Formula; System; Method; Remark; Result
pristine Mo(110); "reaction MoCl5 → MoCl4* + Cl* at a full inhibitor layer of methanethiol (bound by MeSH → CH3S* + ½ H2; 7.8 per nm²), less one molecule per cell,, supercell area 1.54 nm², p_gas = 10 Pa"; transition-state theory on rev-vdW-DF2//r²SCAN+rVV10; "not checked against measurements; each molecule is taken to wait as the bound ion; from a constrained structure, not a true saddle; the inhibitors move aside, over an unknown barrier; with estimated vibrations"; common logarithm of the rate coefficient for the reverse process (per second) at 400 °C 10.8
amorphous HfO2 with 6.7 OH per nm²; "reaction O-[C5H13O2Si]* + Hf(OtBu)4 → O-Hf(OtBu)3* + [C5H13O2Si]OtBu* (Hf(OtBu)4 = tetrakis(tert-butoxo)hafnium) at a full inhibitor layer of trimethoxy(propyl)silane (bound by Si(nPr)(OMe)3 + H* → SiC5H13O2* + CH4O; 2.5 per nm²), 1.19 nm² cell, gas at 10 Pa"; transition-state theory on optB88-vdW//r²SCAN+rVV10; "not checked against measurements; a higher saddle may lie on the way; an unconfirmed saddle; one patch of a glass that a learned potential made; other bonds change too; with estimated vibrations"; common logarithm of the rate coefficient for the reverse process (per second) at 250 °C 3.0
clean (100) surface of TiN; "reaction RuO4 → RuO3* + O* at a full inhibitor layer of pyridine (bound by pyridine → C5H4N* + ½ H2; 4.5 per nm²), supercell area 1.78 nm², p_gas = 10 Pa"; transition-state theory on optB88-vdW//r²SCAN+rVV10; "not checked against measurements; from a constrained structure, not a true saddle; its electronic state is in doubt; other bonds change too; with estimated vibrations"; common logarithm of the rate coefficient for the reverse process (per second) at 250 °C -3.6
pristine Ru(0001); "reaction MoCl5 → MoCl5* (between the inhibitors) at a full inhibitor layer of butanethiol (bound by BuSH → C4H9S* + ½ H2; 5.7 per nm²), less one molecule per cell,, supercell area 1.57 nm², p_gas = 10 Pa"; transition-state theory on r²SCAN+rVV10; "not checked against measurements; from a constrained structure, not a true saddle; the inhibitors move aside, over an unknown barrier; the top may be a constrained point on the way into the layer; with estimated vibrations"; "common logarithm of the rate coefficient for the reverse process (per second) at 400 °C -0.2; log10 of the reactive sticking probability at 400 °C 0.0"